Simulation summary

Compound & Symmetry & Theory & Calculated optical absorption onset relative to E$_{g}$ [eV] & Direct absorption onset at α = 10 μm⁻¹ [eV] & Direct contribution to the absorption coefficient at 589 nm [per μm] & Limiting efficiency of a 0.5-micrometre-thick solar cell based on the direct absorption spectrum [%] \\
\hline
FrCoFeF6 & Imma & r2SCAN+U shifted to the HSE06 gap & 1.43 & 4.69 & 0.00 & 0.8 \\
AgBi$_{2}$RuO$_{6}$ & R3, No. 146 & r2SCAN shifted to the HSE06 gap & 0.08 & 1.85 & 30 & 26.3 \\
MgIn$_{2}$Se$_{4}$ & I$\bar{4}$2m, No. 121 & r2SCAN+rVV10 shifted to the HSE06 gap & 0.05 & 3.18 & 1.6 & 20.8 \\
LiTiI$_{4}$ & P2/m, No. 10 & r2SCAN+U+rVV10 shifted to the HSE06 gap & 0.15 & 2.76 & 0.00 & 11.1 \\